Calculated properties

Zr3Sc (Pm-3m), on the lattice of CeZr3
functional: GGA-PBE
Poisson's ratio (Voigt–Reuss–Hill average): 0.294
polycrystalline longitudinal elastic wave velocity vl: 4.567 km/s
polycrystalline transverse sound velocity: 2.465 km/s
Debye temperature ΘD from the average sound velocity: 282.4 K

ScSi2TaO8 (I-4m2)
functional: LDA
average electron effective mass: 1.58 m₀

CaMgTa2N4 (I-4m2), -1.5% biaxial strain in the (001) plane
functional: PET-OMat-S (machine-learned potential)
E_strained − E_unstrained: 9.212 meV/atom
average in-plane normal stress (+ tensile, − compressive): -9.211 GPa

ScTaInC (P3m1), P3m1 order with 17% unlike pairs
functional: LAK
density of states within about 0.4 eV of the Fermi energy: 0.299 states/eV per atom

Li2TaNbS6 (R-3), -0.5% uniaxial strain along [0001]
functional: GGA-PBE
density of states within about 0.2 eV of the Fermi energy: 0.049 states/eV per atom

MgNi3O4 (R-3m)
functional: GGA-PBEsol
magnetic moment: 0.00 μB per atom

Sr2ScNbO6 (Pmm2)
functional: MACE-MPA-0 (machine-learned potential)
mean atomic volume: 13.9 Å³/atom

KFeTe2 (C2/c)
functional: MS2
calculated smallest valence-to-conduction band gap at the same k-point: 0.673 eV

Cd4SnSiO8 (F-43m)
functional: PBE+D3
calculated smallest valence-to-conduction band gap at the same k-point: 0.447 eV

InGa2Al3N6 (Cm), +6.75% shear strain between [010] and [100]
functional: HSE06@PBE
calculated band gap: 3.09 eV

Fe2OSe (P4/mmm)
functional: rVV10
remark: not the ground state; without LO-TO splitting
highest Γ-point phonon frequency: 526 cm⁻¹

B2NP (P-4m2)
functional: r²SCAN
remark: without LO-TO splitting
highest Γ-point phonon frequency: 922 cm⁻¹